Simulation summary

| crystal | case | functional | remark | log10 of the uptake rate on Ru(0001) over that on SiO2 (150 °C) | log10 of the uptake rate on Ru(0001) over that on SiO2 (250 °C) |
|---|---|---|---|---|---|
| clean Ru(0001) surface versus an a-SiO2 surface with 4.1 OH groups per nm² | initial uptake of RuO4 after the inhibitor (dimethylamino)trimethylsilane (100 Pa; a layer with a one-molecule gap in each cell wherever it stays), precursor partial pressure 10 Pa | transition-state theory on rev-vdW-DF2//r²SCAN+rVV10 (no better than guessing on published processes) | this method missed its lab check on sticking probabilities; first steps on ideal surfaces, not a film's selectivity; one patch of a glass that a learned potential made; the slab has a lower form; this approach missed its lab check on selectivity; uptake on Ru(0001) may be too high; uptake on SiO2 may be too high | 14.9 | 13.2 |